Calculated properties

Formula & Symmetry & System & lab value & Method & Remark & Result \\
\hline
tetragonal Y4HfN5 & I4/m, No. 87 & (110) slab, d_slab = 16.0 Å & - & HSE12s & - & density of states N(E) averaged over approximately EF ± 0.2 eV 0.223 states/eV per atom \\
Ca2YCu4Ge4 & C2/m & Sr substituting for Ca, 1 in 6 & - & HSE06 & - & density of states N(E) averaged over approximately EF ± 0.4 eV 0.340 states/eV per atom \\
orthorhombic MgScInS4 & Imma, No. 74 & bismuth substitutional on scandium, 1 of 4 replaced & - & OFR2 & - & theoretical widest DOS gap near the Fermi level EF 0.520 eV; theoretical energy gap between occupied and unoccupied states 0.520 eV \\
WPt6Ag & P4/mmm & neutral W vacancy, 32-atom cell, from the pure elements & - & MS-B86bl & - & defect formation energy 1.94 eV \\
InAlPAs & Cm & (010) surface, 10.2 Å film & - & HSE06 & - & theoretical band gap Eg 1.63 eV \\
tetragonal ScMnGe & I4/mmm, No. 139 & (001) slab, d_slab = 13.4 Å & - & HSE06 & doubtful: the cells may be in different spin or electronic states, so their differences needn't come from the stated change & work function Φ 2.92 eV \\
ScSe2 & C2/m & (001) surface, 5.2 Å film & - & r²SCAN+rVV10 & - & VBM depth below vacuum 5.51 eV \\
tetragonal Zr5BN4 & I4/m, No. 87 & neutral vacancy on the nitrogen sublattice, supercell of 30 atoms & - & r²SCAN & - & density of states N(E) averaged over approximately EF ± 0.4 eV 0.276 states/eV per atom \\
tetragonal PdFeOTe & P4/nmm, No. 129 & (100) slab, d_slab = 5.8 Å & - & HSE06 & - & work function Φ 4.60 eV \\
monoclinic PtV2Se6 & C2/m, No. 12 & freestanding sheet, 2 monolayers & - & r²SCAN+D3(BJ) & - & density of states N(E) averaged over approximately EF ± 0.2 eV 0.330 states/eV per atom; degree of spin polarisation around EF 50.43 %; largest local spin magnetic moment μ_spin 1.356 Bohr magnetons \\
monoclinic HfZrS2Te2 & P2/m, No. 10 & freestanding sheet, 1 layer thick & - & r²SCAN+D3(BJ)-ATM & - & E_form -1.36 eV per atom \\
chalcopyrite silver aluminium sulfide & - & - & a = 5.707, c = 10.28 Å (chalcopyrite, 298 K) & r²SCAN & - & a-axis lattice constant 5.724 angstrom; unit-cell parameter c 10.34 angstrom \\
inverse perovskite Sc3InN & - & lithium substitutional on indium, 1 of 8 replaced & - & WC & - & density of states N(E) averaged over approximately EF ± 0.4 eV 0.520 states/eV per atom \\
tetragonal MgZr2Sn & I4/mmm, No. 139 & - & - & HSE06 & - & theoretical band gap Eg 0.00 eV \\
monoclinic Y8IrZn2 & C2/m, No. 12 & (110) slab, d_slab = 9.6 Å & - & r²SCAN & - & mean nearest-neighbour distance 2.836 angstrom; height difference between the highest and lowest nuclei in the film 9.182 angstrom; minimum interatomic distance 2.703 angstrom \\
orthorhombic AlB4N5 & Imm2, No. 44 & neutral aluminum-on-boron antisite defect (site 2 of 2), pure-element reservoirs, 50-atom supercell & - & mBEEF & doubtful: it includes the strain energy of another functional's geometry & defect formation energy 1.06 eV \\